{"formula": "alpha-Al2O3", "sg": "No. 167", "case": "pair made of C on the O site and the O vacancy (C_{O}–V_{O}), net spin moment: 0 μB for charge +2, 1 μB for charge +1, metastable defect configuration for charge +1", "xc": "DD-r2SCAN", "remark": "it has rearranged away from the named sites; a lower electronic state was found; such values missed their lab check", "energy released on relaxing charge state +2 from the equilibrium geometry of charge state +1 to its own [eV]": 2.15, "Huang–Rhys factor in charge state +2, starting from the geometry of charge state +1": 37, "effective harmonic phonon energy of the q = +2 potential energy curve in the +2/+1 configuration coordinate diagram [meV]": 53, "energy released on relaxing charge state +1 from the equilibrium geometry of charge state +2 to its own [eV]": 3.43, "Huang–Rhys factor in charge state +1, starting from the geometry of charge state +2": 63, "effective harmonic phonon energy of the q = +1 potential energy curve in the +2/+1 configuration coordinate diagram [meV]": 51}
{"formula": "4H-SiC", "case": "pair made of Cl on the C site and H at an interstitial site (Cl_{C}–H_{i}), hexagonal C site, spin moment 0 μB in charge state 0 and 1 μB in charge state -1", "xc": "DD-r2SCAN", "remark": "a lower electronic state was found; depends on the cell's size; such values missed their lab check", "energy released on relaxing charge state 0 from the equilibrium geometry of charge state -1 to its own [eV]": 0.69, "Huang–Rhys factor in charge state 0, starting from the geometry of charge state -1": 12, "effective harmonic phonon energy of the q = 0 potential energy curve in the 0/-1 configuration coordinate diagram [meV]": 53, "energy released on relaxing charge state -1 from the equilibrium geometry of charge state 0 to its own [eV]": 0.59, "Huang–Rhys factor in charge state -1, starting from the geometry of charge state 0": 11, "effective harmonic phonon energy of the q = -1 potential energy curve in the 0/-1 configuration coordinate diagram [meV]": 48}
{"formula": "cubic BAs", "case": "Ti on the B site (Ti_{B}), net spin moment: 0 μB for charge +1, 1 μB for charge 0, metastable defect configuration for charge +1", "xc": "r²SCAN", "remark": "such values missed their lab check", "energy released on relaxing charge state +1 from the equilibrium geometry of charge state 0 to its own [eV]": 0.03, "Huang–Rhys factor in charge state +1, starting from the geometry of charge state 0": 1.2, "effective harmonic phonon energy of the q = +1 potential energy curve in the +1/0 configuration coordinate diagram [meV]": 29, "energy released on relaxing charge state 0 from the equilibrium geometry of charge state +1 to its own [eV]": 0.03, "Huang–Rhys factor in charge state 0, starting from the geometry of charge state +1": 1.1, "effective harmonic phonon energy of the q = 0 potential energy curve in the +1/0 configuration coordinate diagram [meV]": 29}
{"formula": "diamond (C)", "case": "substitutional Cl (Cl_{C}), total spin moment of 1 μB in the +2 charge state and 2 μB in the +1 charge state", "xc": "HISS", "remark": "the spin is unsure; such values missed their lab check", "energy released on relaxing charge state +2 from the equilibrium geometry of charge state +1 to its own [eV]": 0.64, "Huang–Rhys factor in charge state +2, starting from the geometry of charge state +1": 7.7, "effective harmonic phonon energy of the q = +2 potential energy curve in the +2/+1 configuration coordinate diagram [meV]": 83, "energy released on relaxing charge state +1 from the equilibrium geometry of charge state +2 to its own [eV]": 0.91, "Huang–Rhys factor in charge state +1, starting from the geometry of charge state +2": 12, "effective harmonic phonon energy of the q = +1 potential energy curve in the +2/+1 configuration coordinate diagram [meV]": 78}
{"formula": "diamond cubic Si", "sg": "Fd-3m", "case": "Sb on Si's site next to interstitial F, net spin 0 μB at charge +2 and 1 μB at charge +1", "xc": "HSE06", "remark": "one charge is never the lowest (negative U); the pair isn't bound at some charges; such values missed their lab check", "energy released on relaxing charge state +2 from the equilibrium geometry of charge state +1 to its own [eV]": 0.26, "Huang–Rhys factor in charge state +2, starting from the geometry of charge state +1": 9.0, "effective harmonic phonon energy of the q = +2 potential energy curve in the +2/+1 configuration coordinate diagram [meV]": 29, "effective harmonic phonon energy of the q = +1 potential energy curve in the +2/+1 configuration coordinate diagram [meV]": 14, "spectral width of the emission at T = 0 K (h⁺ capture, initial q = +1) [eV]": 0.22}
{"formula": "GaN", "case": "pair made of As on the N site and As on the N site (As_{N}–As_{N}), total spin moment of 1 μB in the +1 charge state and 0 μB in the 0 charge state", "xc": "HISS", "remark": "such values missed their lab check", "energy released on relaxing charge state +1 from the equilibrium geometry of charge state 0 to its own [eV]": 0.59, "Huang–Rhys factor in charge state +1, starting from the geometry of charge state 0": 21, "effective harmonic phonon energy of the q = +1 potential energy curve in the +1/0 configuration coordinate diagram [meV]": 22, "energy released on relaxing charge state 0 from the equilibrium geometry of charge state +1 to its own [eV]": 0.69, "Huang–Rhys factor in charge state 0, starting from the geometry of charge state +1": 24, "effective harmonic phonon energy of the q = 0 potential energy curve in the +1/0 configuration coordinate diagram [meV]": 25}
{"formula": "monoclinic ZrO2", "sg": "P21/c", "case": "Ag on Zr's site, net spin 0 μB at charge +1 and 1 μB at charge 0", "xc": "HSE06", "remark": "the same atoms are lower as another defect; the spin is unsure; one charge is never the lowest (negative U); such values missed their lab check", "energy released on relaxing charge state 0 from the equilibrium geometry of charge state +1 to its own [eV]": 1.30}
{"formula": "beta-Ga2O3", "sg": "C2/m", "case": "interstitial H next to interstitial O, net spin 1 μB at charge 0 and 0 μB at charge -1, in a metastable form at charge -1", "xc": "r²SCAN", "remark": "one charge is never the lowest (negative U); such values missed their lab check", "energy released on relaxing charge state 0 from the equilibrium geometry of charge state -1 to its own [eV]": 1.37, "Huang–Rhys factor in charge state 0, starting from the geometry of charge state -1": 41, "effective harmonic phonon energy of the q = 0 potential energy curve in the 0/-1 configuration coordinate diagram [meV]": 29, "energy released on relaxing charge state -1 from the equilibrium geometry of charge state 0 to its own [eV]": 1.95, "Huang–Rhys factor in charge state -1, starting from the geometry of charge state 0": 49, "effective harmonic phonon energy of the q = -1 potential energy curve in the 0/-1 configuration coordinate diagram [meV]": 36}
{"formula": "bixbyite In2O3", "sg": "No. 206", "case": "Ag on the In site (Ag_{In}), In site, CN = 6 (O), d_avg = 2.19 Å, M = 1 μB (q = +1), 0 μB (q = 0), metastable at q = +1", "xc": "DD-r2SCAN", "remark": "such values missed their lab check", "energy released on relaxing charge state +1 from the equilibrium geometry of charge state 0 to its own [eV]": 0.70, "Huang–Rhys factor in charge state +1, starting from the geometry of charge state 0": 18, "effective harmonic phonon energy of the q = +1 potential energy curve in the +1/0 configuration coordinate diagram [meV]": 33, "energy released on relaxing charge state 0 from the equilibrium geometry of charge state +1 to its own [eV]": 0.82, "Huang–Rhys factor in charge state 0, starting from the geometry of charge state +1": 21, "effective harmonic phonon energy of the q = 0 potential energy curve in the +1/0 configuration coordinate diagram [meV]": 33}
{"formula": "diamond-cubic Ge", "sg": "Fd-3m", "case": "Al on Ge's site next to Ga on Ge's site, net spin 1 μB at charge -1 and 0 μB at charge -2", "xc": "HISS", "remark": "the pair isn't bound at some charges; from an extrapolated curve; such values missed their lab check", "energy released on relaxing charge state -1 from the equilibrium geometry of charge state -2 to its own [eV]": 0.17, "Huang–Rhys factor in charge state -1, starting from the geometry of charge state -2": 9.8}
{"formula": "GaAs", "case": "Ta at an interstitial site (Ta_{i}), total spin moment of 3 μB in the +2 charge state and 2 μB in the +1 charge state", "xc": "r²SCAN", "remark": "such values missed their lab check", "energy released on relaxing charge state +2 from the equilibrium geometry of charge state +1 to its own [eV]": 0.17, "Huang–Rhys factor in charge state +2, starting from the geometry of charge state +1": 12, "effective harmonic phonon energy of the q = +2 potential energy curve in the +2/+1 configuration coordinate diagram [meV]": 14, "energy released on relaxing charge state +1 from the equilibrium geometry of charge state +2 to its own [eV]": 0.17, "Huang–Rhys factor in charge state +1, starting from the geometry of charge state +2": 10, "effective harmonic phonon energy of the q = +1 potential energy curve in the +2/+1 configuration coordinate diagram [meV]": 16}
{"formula": "beta-Si3N4", "sg": "P63/m", "case": "O on N's site next to a vacancy of N, on the N site with 3 Si neighbours at a mean 1.73 Å and the N site with 3 Si neighbours at a mean 1.74 Å, net spin 0 μB at charge +2 and 1 μB at charge +1, in a metastable form at charge +1", "xc": "DD-r2SCAN", "remark": "one charge is never the lowest (negative U); the pair isn't bound at some charges; such values missed their lab check", "energy released on relaxing charge state +2 from the equilibrium geometry of charge state +1 to its own [eV]": 0.97, "Huang–Rhys factor in charge state +2, starting from the geometry of charge state +1": 19, "effective harmonic phonon energy of the q = +2 potential energy curve in the +2/+1 configuration coordinate diagram [meV]": 44, "energy released on relaxing charge state +1 from the equilibrium geometry of charge state +2 to its own [eV]": 0.96, "Huang–Rhys factor in charge state +1, starting from the geometry of charge state +2": 19, "effective harmonic phonon energy of the q = +1 potential energy curve in the +2/+1 configuration coordinate diagram [meV]": 42}
{"formula": "rhombohedral LaAlO3", "sg": "R-3c", "case": "Bi on Al's site, net spin 1 μB at charge +1 and 0 μB at charge 0", "xc": "r²SCAN", "remark": "one charge is never the lowest (negative U); such values missed their lab check", "energy released on relaxing charge state +1 from the equilibrium geometry of charge state 0 to its own [eV]": 1.13, "Huang–Rhys factor in charge state +1, starting from the geometry of charge state 0": 46, "effective harmonic phonon energy of the q = +1 potential energy curve in the +1/0 configuration coordinate diagram [meV]": 19, "energy released on relaxing charge state 0 from the equilibrium geometry of charge state +1 to its own [eV]": 1.12, "Huang–Rhys factor in charge state 0, starting from the geometry of charge state +1": 37, "effective harmonic phonon energy of the q = 0 potential energy curve in the +1/0 configuration coordinate diagram [meV]": 25}
{"formula": "ZrHfO4", "sg": "No. 7", "case": "N at an interstitial site (N_{i}), net spin moment: 1 μB for charge +4, 0 μB for charge +3, metastable defect configuration for charge +3", "xc": "HISS", "remark": "one charge is never the lowest (negative U); an unsure charge correction; such values missed their lab check", "energy released on relaxing charge state +4 from the equilibrium geometry of charge state +3 to its own [eV]": 1.82, "Huang–Rhys factor in charge state +4, starting from the geometry of charge state +3": 47, "effective harmonic phonon energy of the q = +4 potential energy curve in the +4/+3 configuration coordinate diagram [meV]": 35, "energy released on relaxing charge state +3 from the equilibrium geometry of charge state +4 to its own [eV]": 2.08, "Huang–Rhys factor in charge state +3, starting from the geometry of charge state +4": 46, "effective harmonic phonon energy of the q = +3 potential energy curve in the +4/+3 configuration coordinate diagram [meV]": 43}
{"formula": "BN", "sg": "No. 216", "case": "Ni on the B site (Ni_{B}), total spin moment of 2 μB in the +1 charge state and 3 μB in the 0 charge state", "xc": "r²SCAN", "remark": "such values missed their lab check", "energy released on relaxing charge state +1 from the equilibrium geometry of charge state 0 to its own [eV]": 0.28, "Huang–Rhys factor in charge state +1, starting from the geometry of charge state 0": 2.6, "effective harmonic phonon energy of the q = +1 potential energy curve in the +1/0 configuration coordinate diagram [meV]": 81, "energy released on relaxing charge state 0 from the equilibrium geometry of charge state +1 to its own [eV]": 0.31, "Huang–Rhys factor in charge state 0, starting from the geometry of charge state +1": 2.8, "effective harmonic phonon energy of the q = 0 potential energy curve in the +1/0 configuration coordinate diagram [meV]": 90}
{"formula": "CdTe", "case": "Te vacancy (V_{Te}), total spin moment of 1 μB in the +1 charge state and 0 μB in the 0 charge state", "xc": "DD-r2SCAN", "remark": "one charge is never the lowest (negative U); such values missed their lab check", "energy released on relaxing charge state +1 from the equilibrium geometry of charge state 0 to its own [eV]": 0.66, "energy released on relaxing charge state 0 from the equilibrium geometry of charge state +1 to its own [eV]": 1.24}
{"formula": "cubic Y2O3", "sg": "No. 206", "case": "Zn on the Y site (Zn_{Y}), Y site, CN = 6 (O), d_avg = 2.28 Å, M = 1 μB (q = -2), 0 μB (q = -3)", "xc": "DD-r2SCAN", "remark": "it has rearranged away from the named sites; one charge is never the lowest (negative U); such values missed their lab check", "energy released on relaxing charge state -2 from the equilibrium geometry of charge state -3 to its own [eV]": 1.53, "Huang–Rhys factor in charge state -2, starting from the geometry of charge state -3": 39, "effective harmonic phonon energy of the q = -2 potential energy curve in the -2/-3 configuration coordinate diagram [meV]": 35, "energy released on relaxing charge state -3 from the equilibrium geometry of charge state -2 to its own [eV]": 1.39, "Huang–Rhys factor in charge state -3, starting from the geometry of charge state -2": 44, "effective harmonic phonon energy of the q = -3 potential energy curve in the -2/-3 configuration coordinate diagram [meV]": 28}
{"formula": "AlN", "case": "As on the Al site (As_{Al}), total spin moment of 1 μB in the -3 charge state and 0 μB in the -4 charge state", "xc": "DD-r2SCAN", "remark": "one charge is never the lowest (negative U); an unsure charge correction; such values missed their lab check", "energy released on relaxing charge state -3 from the equilibrium geometry of charge state -4 to its own [eV]": 0.89, "Huang–Rhys factor in charge state -3, starting from the geometry of charge state -4": 17, "effective harmonic phonon energy of the q = -3 potential energy curve in the -3/-4 configuration coordinate diagram [meV]": 45, "energy released on relaxing charge state -4 from the equilibrium geometry of charge state -3 to its own [eV]": 0.99, "Huang–Rhys factor in charge state -4, starting from the geometry of charge state -3": 19, "effective harmonic phonon energy of the q = -4 potential energy curve in the -3/-4 configuration coordinate diagram [meV]": 47}
{"formula": "tungstenite (WS2)", "sg": "No. 194", "case": "Ba on the W site (Ba_{W})", "xc": "HSE06", "remark": "not converged with the cell's size; unreliable, as a larger cell changes the relaxation energy greatly", "lattice reorganization energy λ (h⁺ capture, initial q = -2) [eV]": 0.06}
{"formula": "tetragonal SrTiO3", "sg": "I4/mcm", "case": "Al on Ti's site, net spin 1 μB at charge 0 and 0 μB at charge -1", "xc": "HSE06", "remark": "one charge is never the lowest (negative U); depends on the cell's size; may include a distortion of the host itself; from an extrapolated curve; such values missed their lab check", "energy released on relaxing charge state 0 from the equilibrium geometry of charge state -1 to its own [eV]": 0.94, "Huang–Rhys factor in charge state 0, starting from the geometry of charge state -1": 24}
{"formula": "InGaZnO4", "sg": "P2/m", "case": "Li on Zn's site next to N on O's site, with its cations ordered, on the O site with 2 Ga + 2 Zn neighbours at a mean 1.99 Å, net spin 1 μB at charge +3 and 2 μB at charge +2, in a metastable form at charge +2", "xc": "HSE06", "remark": "one charge is never the lowest (negative U); such values missed their lab check", "energy released on relaxing charge state +3 from the equilibrium geometry of charge state +2 to its own [eV]": 1.44, "Huang–Rhys factor in charge state +3, starting from the geometry of charge state +2": 51, "effective harmonic phonon energy of the q = +3 potential energy curve in the +3/+2 configuration coordinate diagram [meV]": 25, "effective harmonic phonon energy of the q = +2 potential energy curve in the +3/+2 configuration coordinate diagram [meV]": 25, "spectral width of the emission at T = 0 K (h⁺ capture, initial q = +2) [eV]": 0.51}
{"formula": "GeSi3", "sg": "No. 115", "case": "P at an interstitial site (P_{i}), atomically ordered alloy", "xc": "HSE06", "remark": "a lower state may be missing; a charge may not be stable; unreliable, as a larger cell changes the relaxation energy greatly; this method missed its lab check on levels", "lattice reorganization energy λ (h⁺ capture, initial q = 0) [eV]": 0.53, "average vibrational quantum for hole capture by a center of charge 0 [meV]": 20}
{"formula": "zincblende SiGe", "case": "Ag on the Si site (Ag_{Si}), ordered compound, not a random alloy, M_tot(q = +1) = 2 μB, M_tot(q = 0) = 1 μB", "xc": "r²SCAN", "remark": "the spin is unsure; such values missed their lab check", "energy released on relaxing charge state +1 from the equilibrium geometry of charge state 0 to its own [eV]": 0.06, "Huang–Rhys factor in charge state +1, starting from the geometry of charge state 0": 4.9, "effective harmonic phonon energy of the q = +1 potential energy curve in the +1/0 configuration coordinate diagram [meV]": 11, "energy released on relaxing charge state 0 from the equilibrium geometry of charge state +1 to its own [eV]": 0.05, "Huang–Rhys factor in charge state 0, starting from the geometry of charge state +1": 3.9, "effective harmonic phonon energy of the q = 0 potential energy curve in the +1/0 configuration coordinate diagram [meV]": 12}
{"formula": "rutile TiO2", "case": "Ru on the Ti site (Ru_{Ti}), total spin moment of 2 μB in the 0 charge state and 1 μB in the -1 charge state", "xc": "HSE06", "remark": "depends on the cell's size; such values missed their lab check", "energy released on relaxing charge state 0 from the equilibrium geometry of charge state -1 to its own [eV]": 0.73, "Huang–Rhys factor in charge state 0, starting from the geometry of charge state -1": 14, "effective harmonic phonon energy of the q = 0 potential energy curve in the 0/-1 configuration coordinate diagram [meV]": 42, "energy released on relaxing charge state -1 from the equilibrium geometry of charge state 0 to its own [eV]": 0.71, "Huang–Rhys factor in charge state -1, starting from the geometry of charge state 0": 13, "effective harmonic phonon energy of the q = -1 potential energy curve in the 0/-1 configuration coordinate diagram [meV]": 42}
{"formula": "monoclinic HfO2", "case": "pair made of F on the O site and Ti on the Hf site (F_{O}–Ti_{Hf}), O site, CN = 3 (Hf), d_avg = 2.08 Å, M = 1 μB (q = 0), 2 μB (q = -1)", "xc": "r²SCAN", "remark": "such values missed their lab check", "energy released on relaxing charge state 0 from the equilibrium geometry of charge state -1 to its own [eV]": 0.82, "Huang–Rhys factor in charge state 0, starting from the geometry of charge state -1": 14, "effective harmonic phonon energy of the q = 0 potential energy curve in the 0/-1 configuration coordinate diagram [meV]": 48, "effective harmonic phonon energy of the q = -1 potential energy curve in the 0/-1 configuration coordinate diagram [meV]": 43}
{"formula": "alpha-quartz SiO2", "sg": "No. 154", "case": "pair made of Al on the Si site and Zr on the Si site (Al_{Si}–Zr_{Si}), net spin moment: 2 μB for charge +1, 1 μB for charge 0, metastable defect configuration for charge 0", "xc": "HSE06", "remark": "it has rearranged away from the named sites; the same atoms are lower as another defect; from an extrapolated curve; such values missed their lab check", "energy released on relaxing charge state +1 from the equilibrium geometry of charge state 0 to its own [eV]": 1.68}
{"formula": "GaP", "case": "Ga antisite on the P site (Ga_{P}), total spin moment of 3 μB in the +1 charge state and 2 μB in the 0 charge state", "xc": "r²SCAN", "remark": "the spin is unsure; a lower electronic state was found; such values missed their lab check", "energy released on relaxing charge state +1 from the equilibrium geometry of charge state 0 to its own [eV]": 0.23, "Huang–Rhys factor in charge state +1, starting from the geometry of charge state 0": 12, "effective harmonic phonon energy of the q = +1 potential energy curve in the +1/0 configuration coordinate diagram [meV]": 19, "energy released on relaxing charge state 0 from the equilibrium geometry of charge state +1 to its own [eV]": 0.27, "Huang–Rhys factor in charge state 0, starting from the geometry of charge state +1": 12, "effective harmonic phonon energy of the q = 0 potential energy curve in the +1/0 configuration coordinate diagram [meV]": 22}
{"formula": "wurtzite ZnO", "sg": "P63mc", "case": "Tc on Zn's site, net spin 3 μB at charge +2 and 4 μB at charge +1, in a metastable form at charge +2", "xc": "HISS", "remark": "such values missed their lab check", "energy released on relaxing charge state +2 from the equilibrium geometry of charge state +1 to its own [eV]": 1.29, "Huang–Rhys factor in charge state +2, starting from the geometry of charge state +1": 33, "effective harmonic phonon energy of the q = +2 potential energy curve in the +2/+1 configuration coordinate diagram [meV]": 37, "energy released on relaxing charge state +1 from the equilibrium geometry of charge state +2 to its own [eV]": 1.36, "Huang–Rhys factor in charge state +1, starting from the geometry of charge state +2": 35, "effective harmonic phonon energy of the q = +1 potential energy curve in the +2/+1 configuration coordinate diagram [meV]": 35}
{"formula": "ZnTe", "case": "Sb on the Zn site (Sb_{Zn}), total spin moment of 1 μB in the 0 charge state and 0 μB in the -1 charge state", "xc": "r²SCAN", "remark": "such values missed their lab check", "energy released on relaxing charge state 0 from the equilibrium geometry of charge state -1 to its own [eV]": 0.67, "energy released on relaxing charge state -1 from the equilibrium geometry of charge state 0 to its own [eV]": 0.50}